Simulation summary

MgAgAs in F-43m
functional: Meep, on r²SCAN
polarization extinction ratio (PER) of the wire grid at 365 nm: 28.3 dB
transmittance of the wire-grid polariser at a wavelength of 365 nm: 63 %

TiTaRe₂ in R3̄m, gap: HSE06, wavelength: 365, period: 100, width: 27, height: 150
functional: Meep, on r²SCAN
polarization extinction ratio (PER) of the wire grid at 365 nm: 52.5 dB
transmittance of the wire-grid polariser at a wavelength of 365 nm: 65 %

Hf₅FeOs₂O in P4/mmm
functional: Meep, on r²SCAN
polarization extinction ratio (PER) of the wire grid at 365 nm: 38.4 dB
transmittance of the wire-grid polariser at a wavelength of 365 nm: 64 %

YZnSn in P63/mmc, gap: HSE06, wavelength: 365, period: 100, width: 30, height: 150
functional: Meep, on PBEsol
polarization extinction ratio (PER) of the wire grid at 365 nm: 36.1 dB
transmittance of the wire-grid polariser at a wavelength of 365 nm: 65 %

Ga₄BiSb₃ in P4̄3m
functional: Meep, on r²SCAN
polarization extinction ratio (PER) of the wire grid at 365 nm: 55.2 dB
transmittance of the wire-grid polariser at a wavelength of 365 nm: 57 %

W₄Cu₂Ga₇Al₂Ge in P4̄2m
functional: Meep, on r²SCAN
polarization extinction ratio (PER) of the wire grid at 365 nm: 51.9 dB
transmittance of the wire-grid polariser at a wavelength of 365 nm: 59 %

W₃C in R3̄c
functional: Meep, on r²SCAN
polarization extinction ratio (PER) of the wire grid at 365 nm: 40.8 dB
transmittance of the wire-grid polariser at a wavelength of 365 nm: 63 %

Ag₃Ru₄Te₈Cl₃ in Pmn2₁, gap: own, wavelength: 365, period: 100, width: 30, height: 150
functional: Meep, on r²SCAN
polarization extinction ratio (PER) of the wire grid at 365 nm: 36.8 dB
transmittance of the wire-grid polariser at a wavelength of 365 nm: 63 %